Computed values

According to PBEsol, W2Ni3IrCo2 (Pm) has an energy of formation of -0.1 eV/atom.
At the HSE06 level, Al2InB3P3Sb3 (P31m) shows an energy of formation of -0.1 eV/atom.
At the HSE06 level, tetragonal ZrTa$_{2}$Nb$_{3}$ (P4/mmm, no. 123) (remark: doubtful: it includes the strain energy of another functional's geometry) shows an energy of formation of 0.1 eV/atom.
According to HSE06, rhombohedral Ba$_{2}$NiCu (R3m, no. 160) (remark: doubtful: it includes the strain energy of another functional's geometry) has an energy of formation of 0.0 eV/atom.
At the SG4 level, monoclinic Ta$_{2}$WTe$_{6}$ (C2/m, no. 12) (remark: doubtful: it includes the strain energy of another functional's geometry) shows an energy of formation of -0.3 eV/atom.
According to r2SCAN, V3FeN (Cmcm) has an energy of formation of -0.6 eV/atom.
According to MACE-MPA-0 (machine-learned potential), orthorhombic Sc$_{6}$Ru$_{5}$Co (Immm, no. 71) has an energy of formation of -0.5 eV/atom.
According to MACE-MPA-0 (machine-learned potential), Li2TlICl2 (I-42m) has an energy of formation of -1.5 eV/atom.
According to r2SCAN, Au4AgSn (C2/m) has an energy of formation of 0.0 eV/atom.
According to r2SCAN+SOC, monoclinic In$_{3}$GaAl$_{4}$As$_{8}$ (Pm, no. 6) has an energy of formation of -0.5 eV/atom.
According to r2SCAN, triclinic Zn$_{4}$SnGeSi$_{2}$As$_{8}$ (P1, no. 1) has an energy of formation of -0.2 eV/atom.
At the r2SCAN level, rhombohedral Sc$_{2}$C (discandium carbide) (R$\bar{3}$m, no. 166) shows an energy of formation of -0.6 eV/atom.
According to r2SCAN, Y2LuAu5 (Amm2) has an energy of formation of -0.9 eV/atom.
At the AM05 level, tetragonal TiAuAl (I4mm, no. 107) (remark: doubtful: it includes the strain energy of another functional's geometry) shows an energy of formation of -0.5 eV/atom.
According to optB88-vdW, Pt7Cu5 (Pmm2) (remark: doubtful: it includes the strain energy of another functional's geometry) has an energy of formation of -0.1 eV/atom.
At the rVV10 level, a free-standing 2D crystal of monoclinic MnNi$_{2}$S$_{6}$ (C2/m, no. 12) (1 monolayer) shows an energy of formation of -0.4 eV/atom.